DFT results

Compound & Symmetry & Case & Theory & Remark & Result \\
\hline
clean C54-TiSi$_2$(001) slab & - & F atom (bonded to Si and Ti of the surface) of reacted SF4 (split into S (on Si and Ti), 3 × F (on Ti) and F (on Si and Ti)), surface coverage 0.64 nm⁻² & RPBE ΔSCF on r2SCAN+rVV10 geometries & not checked against measurements; the thin slab distorts; the surface is metastable, as it has a lower form; other products may be lower & ΔE$_B$(F 1s) + Φ(adsorbate-free surface), relative to the average over 4 F bonded to S in gaseous SF$_4$ -4.99 eV \\
As dangling bond backed by two Ga and one As, near the Al$_2$O$_3$/As-terminated GaAs(001) interface & - & 1.2 Å into the GaAs from interface 1, the upper As-terminated (001) face of GaAs against Al2O3, total charge 0, reaction: As• + HF → As-F + H & RPBE & one path at one site in one model; the released atom ends up bonded, not free; an end point may not be fully relaxed; more than one step, with one saddle converged; the path dips below its start; not checked against measurements & energy barrier from the initial state to the transition state 2.11 eV \\
amorphous oxide with a metal composition of In:Ga:Zn = 2:3:1 & - & O atom (bonded to 2 In and 2 Ga at 1.96 to 2.35 Å), quenched structure 3, no defects & LAK on r2SCAN geometries & such values missed their lab check; a learned potential made the glass & C_Q (e²qQ/h) of ¹⁷O -3.64 MHz \\
β-Si3N4 & P63/m & Nb on Si's site, charge 0, spin 1/2, about Cs symmetry, nucleus: Nb with 5 N at 1.94 to 2.76 Å, part of the defect and with the most spin & DD-PBE0 on HSE06 geometries & transition-metal guests' couplings missed their lab check; the orbital term is left out, and may be large & anisotropic hyperfine constant b of ⁹³Nb (A∥ = a + 2b) 84.3 MHz \\
hydroxyl-covered monoclinic ZrO$_2$(-111) with a bridging OH density of 4.5 × 10¹⁴ cm⁻² & - & C atom (in C6H17HfN2O; bonded to 3 H and N; one of 2 alike) of the adsorbed product of the step O-Hf(NEtMe)3* + H2O → O-Hf(NEtMe)2(OH)* + HNEtMe (earlier: Hf(NEtMe)4 binds at O-H and loses NEtMe as HNEtMe), surface coverage 0.75 nm⁻² & r2SCAN ΔSCF on r2SCAN+rVV10 geometries & its lab check passed, but had no case like this; the product may have lower forms & BE(C 1s) relative to E$_{vac}$ of the surface prior to adsorption (single-line experimental calibration) 290.40 eV \\
simulation model 2 of a non-crystalline SiO$_2$ layer over non-crystalline InGaZnO$_4$ & - & Ga atom (bonded to 4 O at 1.82 to 1.89 Å; 3.7 Å from the defect's centre; 1.5 Å into the amorphous InGaZnO4 from the interface) at C on O's site with added F (charge +5; 4.4 Å into the amorphous InGaZnO4 from the interface) in a stack & PBEsol ΔSCF on HSE06 geometries & atoms' shifts narrowly missed their lab check; one small model of the interface; includes a wider rearrangement of the stack; an unsure alignment; atoms move off their sites & Ga 2p core-level shift (CLS) referenced to the same atom in the defect-free cell 1.43 eV; initial-state Ga 2p binding energy shift relative to the same atom in the defect-free structure 1.36 eV; final-state contribution to the Ga 2p core-level shift relative to the same atom without the defect 0.07 eV \\
Al(N(CH3)2)(CH3)2 adsorbed on Al-terminated D023-ZrAl3(110) & - & - & r2SCAN+rVV10//rev-vdW-DF2 & the same calculation in rev-vdW-DF2 missed its lab check; some starts fell apart, so it may be short-lived & adsorption energy E$_{ads}$ (negative = bound) -2.22 eV; E$_f$ (vs. Al(s), CH$_4$(g), NH$_3$(g), H$_2$(g)) 1.00 eV \\
Pt(CH$_3$)$_2$(CO)$_2$(ads) → Pt(CH$_2$)(CH$_3$)(CO)$_2$(ads) + H(ads) on Si-terminated PtSi(011), axes b < a < c, at an Si precoverage of 15.8 nm⁻² & - & simulation cell of 1.58 nm² in the surface plane & r2SCAN+rVV10//rev-vdW-DF2 & the same calculation in rev-vdW-DF2 missed its lab check on clean surfaces' barriers; the surface itself rearranges; the search may have missed a lower arrangement of the layer; a lower path, on which other bonds change too, may exist & activation energy from the adsorbed reactant 1.44 eV; energy of the activated complex relative to the reactant in the gas phase 0.28 eV \\
amorphous In-Zn oxide (In:Zn = 1:2) & - & Zn atom (bonded to 4 O and 1 H; to 4 O without the defect; 1.81 Å from the defect) at interstitial H (charge -1; as H on metal; nearest metals Zn at 1.7 Å, Zn at 1.8 Å, In at 2.9 Å, Zn at 3.0 Å and Zn at 3.2 Å) & r²SCAN & not checked against measurements; a learned potential made the glass; usually not the lowest form at this charge; without the cell's charged background, about 0.2 eV higher per unit of positive charge; with the core hole its sign may differ & initial-state zinc 1s core-electron binding energy minus its mean value in the film without defects 0.16 eV; defect-induced initial-state shift in the Zn 1s binding energy of the same atom -0.21 eV \\
monoclinic HfO$_2$(-111) fluorinated to 18.3 F atoms/nm² & - & Si atom (bonded to 4 F) of intact adsorbed SiF4, surface coverage 0.76 nm⁻² & r2SCAN+rVV10 & the surface is metastable, as it has a lower form & shortest Si-F bond distance 1.55 angstrom; longest Si–F bond 1.59 angstrom; height h above the top non-H atom of the adsorbate-free slab 1.6 angstrom \\
bare (0001)-oriented ruthenium surface & - & ordered monolayer of the thiol C6H6S (R-SH → RS* + ½ H2, R = phenyl), areal density 3.17 nm⁻², 1-molecule supercell & r2SCAN+rVV10 on rev-vdW-DF2 geometries & not checked against measurements; a ring has leant over, and binds through its carbons & ΔE$_{rxn}$ per molecule (vs uncoated surface + gas, negative if favourable) -2.98 eV \\
ferroelectric o-phase (Pca21) Hf$_{0.5}$Zr$_{0.5}$O$_2$ (001) layer between two grounded Ru (0001) contacts & - & 8 cation planes thick, ordered alloy, hcp Ru strained to fit the film, abrupt single-domain model, polarization counted from cubic fluorite, polarized from bottom to top, with one O moved from the film's outermost layer into the electrode at the top interface, one per 79 Å², neutral cell, planes counted from the interface that the polarization points away from & r2SCAN+rVV10 & not checked against measurements; the electrode is strained by up to 5.9% & defect-induced band shift in cation layer 1 with respect to the Fermi level -0.03 eV; defect-induced band shift in cation layer 2 with respect to the Fermi level -0.03 eV; defect-induced band shift in cation layer 3 with respect to the Fermi level -0.04 eV; defect-induced band shift in cation layer 4 with respect to the Fermi level -0.06 eV; defect-induced band shift in cation layer 5 with respect to the Fermi level -0.08 eV; defect-induced band shift in cation layer 6 with respect to the Fermi level -0.10 eV \\
wurtzite GaN & P6$_3$mc & V$_{Ga}$-S$_{N}$ complex, charge +1, C3v symmetry, local vibrational mode: the only one, 2-fold degenerate, in a phonon gap & r²SCAN & the ground state's spin is unsure & KE(defect S)/KE(mode) 0.68; largest single-atom fractional contribution to the mode kinetic energy among the 3 Ga neighbors 2.29 Å away from the S of the defect 0.07; kinetic energy fraction of the mode localized on the 2nd largest contributor of the 3 Ga neighbors at 2.29 Å from the defect S 0.07; kinetic energy fraction of the mode localised on the 3rd largest contributor of the 3 Ga neighbours at 2.29 Å from the defect S 0.07 \\
initially bare Al(100), after adsorbing 9.4 I per nm² & - & reaction 1/2 I2(g) → I(surface), 1.27 nm² cell & rev-vdW-DF2//r2SCAN+rVV10 & r2SCAN+rVV10 missed its lab check; a rebuilt layer, which a real surface needn't reach & coverage-averaged reaction energy, 0 → this coverage -1.35 eV; mean energy change of the reaction on going from 6.3 nm⁻² to this coverage -1.06 eV \\
ordered Hf$_{0.5}$Zr$_{0.5}$O$_2$ & Pc & N$_{O}$-N$_{O}$ complex, polar orthorhombic phase, Hf and Zr in alternate (001) planes, charge +1, spin 1/2, on the O site with 1 Hf and 2 Zr at a mean 2.11 Å and the O site with 1 Hf and 2 Zr at a mean 2.11 Å, about C1 symmetry, nucleus: Hf with 6 O at 2.05 to 2.23 Å and 2 N at 2.16 to 2.90 Å, 2.16 Å from the atom with the most spin & r2SCAN on HSE06 geometries & the isotropic part lacks core polarization & ¹⁷⁷Hf isotropic hyperfine parameter a$_{iso}$ -7.93 MHz; ¹⁷⁷Hf anisotropic hyperfine parameter b (A∥ = a + 2b) 0.61 MHz \\
ordered In$_{0.25}$Al$_{0.75}$As & P-43m & point defect Ge$_{Al}$, ordered alloy & HSE & this method missed its lab check & maximum stable charge state 1 e; minimum stable charge state -1 e \\
beta-Ga$_2$O$_3$ & C2/m & S$_{O}$-N$_{O}$ complex, lowest-energy configuration for each charge state & HSE & not checked against measurements & relaxation volume ΔV$_{rel}$ of the +1 charge state, Fermi energy at the valence band edge 12.5 Å3; relaxation volume for q = +1, E$_F$ at the CBM 19.9 Å3; dΔE_f/dε for (001) in-plane biaxial strain (positive in tension), q = +1, ε$_F$ = 0 at the VBM -323 meV/%; dE_f/dε (uniaxial stress ∥ [100], tensile ε > 0, q = +1, E$_F$ = E$_{VBM}$) -109 meV/% \\
amorphous oxide with a metal composition of In:Ga:Zn = 1:2:1 & - & O atom (neighbours Ga at 1.85 Å (which has 3 O), Zn at 1.90 Å (4 O), In at 2.05 Å (5 O); 3.2 Å from the defect) at an O vacancy holding one H (charge 0; as H on metal; the missing O was bonded to 2 Ga and 1 Zn; nearest metals Zn at 1.7 Å, Ga at 1.9 Å, Ga at 1.9 Å, Ga at 3.1 Å and Zn at 3.3 Å) & LAK on r2SCAN geometries & a learned potential made the glass; it may ionize in a larger cell; this form is never the stable one in HSE06 & local s spin magnetization inside the PAW sphere 0.010 electrons; p-projected spin density integrated over the atomic PAW sphere 0.056 electrons \\
a free-standing (001) film of 6 cation layers cut from monoclinic (P21/c) ZrO2 & - & 2×1 cell, bare, doped with 1 Ba for Zr and 1 O vacancy per 54 Å² cell, dopants in the outermost cation layer & r2SCAN+rVV10 & not checked against measurements & mean bond-vector displacement upon doping in cation plane 1 from the face nearest the dopants 0.75 angstrom; mean bond-vector displacement upon doping in cation plane 2 from the face nearest the dopants 0.30 angstrom; mean bond-vector displacement upon doping in cation plane 3 from the face nearest the dopants 0.12 angstrom; mean bond-vector displacement upon doping in cation plane 4 from the face nearest the dopants 0.06 angstrom; mean bond-vector displacement upon doping in cation plane 5 from the face nearest the dopants 0.04 angstrom; mean bond-vector displacement upon doping in cation plane 6 from the face nearest the dopants 0.03 angstrom \\
α-cristobalite SiO2(101) with 4.9 single silanols per nm² & - & band of the symmetric C-H stretch of CH3 bonded to Si (3 modes per cell) at the reacting site before the step O-SiMe3* + ZnEt2 → O-ZnEt* + SiMe3Et (earlier: SiMe3(NMe2) binds at O-H and loses NMe2 as HNMe2), 1.6 nm² cell & r2SCAN+rVV10 & - & d$_{avg}$ of the bonds involved in the stretching mode 1.095 angstrom; bond-projected interatomic force constant in Cartesian coordinates 30.0 eV/Å² \\
clean, dimerized Si$_{0.5}$Ge$_{0.5}$(100) with p(2x2) dimer buckling & - & C atom (in C8H13Pt; bonded to 3 H and C) of reacted Pt(MeCp)Me3 (split into C8H13Pt (on Ge and Si) and CH3 (on Si)), surface coverage 0.82 nm⁻² & PBEsol ΔSCF on r2SCAN+rVV10 geometries & not checked against measurements; one random arrangement of the alloy; other products may be lower & core-level C 1s binding-energy shift (relative to C bonded to 3 H and C in gaseous Pt(MeCp)Me3) -0.66 eV \\
W & Im-3m & free-standing 1.12 nm thick (110) film, 5 atomic layers, with 7 Cl atoms/nm² adsorbed in an ordered layer on the top face, 300 K, current along [1-1-1] & PBEsol + non-self-consistent spin-orbit coupling on rescaled r2SCAN geometries & not checked against measurements; the adsorbed atoms are so close that they probably repel and overlap & ballistic conductance per unit width 11.6 G₀/nm; ballistic conductance normalised to cross-sectional area 0.803 ×10¹⁵ S/m²; area-normalized ballistic conductance relative to bulk 0.924; conductivity relative to bulk at the same constant relaxation time 0.612; fraction of the adsorbate-free film's ballistic conductance along the same lattice direction 0.716 \\
a 3-atom Re cluster on bare TaC(100) & - & lowest form found, unreacted with the surface & RPBE & the same calculation in r2SCAN+rVV10 missed its lab check & energy per atom to break the cluster up completely into isolated adatoms on the surface 1.33 eV; adatom detachment energy (one atom, final state an isolated adatom) 2.02 eV; formation energy per atom with respect to bulk metal 2.08 eV; cohesive energy per atom of the adsorbed cluster, including its bonding to the surface, vs. free atoms (positive = bound) 4.96 eV \\
adsorbed W(CO)$_6$ on rutile SnO$_2$(110) after fluorination to 4.7 terminal plus 4.7 bridging F per nm² & - & 0.78 intact molecules per nm² & r2SCAN+rVV10 & the gap nearly closes, so it's sensitive to the cell and method & substrate deformation energy E$_{def}$,sub 0.05 eV; energy cost of distorting the adsorbate from its free geometry to its adsorbed geometry 0.02 eV; E$_{int}$ between the deformed adsorbate and surface -0.81 eV; adsorption energy contribution from nonlocal vdW correlation -0.37 eV \\